Simulation summary

trigonal CaMgRh2Ge2 (P-3m1, No. 164) / PET-OMat-S (machine-learned potential) (remark: without LO-TO splitting) / highest zone-center phonon: 318 cm-1